Calculated properties

## BCT-zinc(II) oxide
HSEsol results
computed largest energy gap near the Fermi level: 2.395 eV
computed energy gap between occupied and unoccupied states: 2.395 eV
experiment: ZnO (adamantine, P63mc): band gap = 3.3 eV (300 K)

## GaAlN$_{2}$ (P3m1), under +0.5% of biaxial strain in the (0001) plane
WC results
computed largest energy gap near the Fermi level: 2.914 eV
computed energy gap between occupied and unoccupied states: 2.914 eV

## Sc$_{3}$InAl$_{2}$N$_{6}$ (P4mm), neutral Al on the In site, 48-atom cell
r²SCAN0 results
computed largest energy gap near the Fermi level: 2.359 eV
computed energy gap between occupied and unoccupied states: 2.359 eV

## Ge2SiN4 (I-42d), V substituting for Si, 1 in 4
DFT-PBE results
computed largest energy gap near the Fermi level: 1.428 eV
computed energy gap between occupied and unoccupied states: 0.505 eV